r²SCAN+U predicts that orthorhombic CmVO3 (Pnma) has an effective density of valence states at 300 K of 1.2e+20 per cm³, a distance to the next valence band of its spin of 0.02 eV and a distance to the valence top of the other spin of 1.50 eV.
r²SCAN predicts that rhombohedral AlAu4Mg2Y (R-3m) has a volume of 18.9 Å³ per atom.